formula; space group; functional; calculated energy difference ΔE (absorption onset minus band gap) [eV]; energy at which direct absorption first reaches 10 per micrometre [eV]; optical absorption coefficient for vertical transitions at a wavelength of 589 nm [per μm]; limiting efficiency of a 0.5-micrometre-thick solar cell based on the direct absorption spectrum [%]
hexagonal RbY₂InSe₄; P6̄m2, No. 187; r2SCAN+rVV10 shifted to the HSE06 gap; 0.92; 3.21; 0.00; 3.9
monoclinic PaAt₄; C2/m, No. 12; r2SCAN+rVV10 shifted to the HSE06 gap; 0.08; 3.66; 0.00; 6.4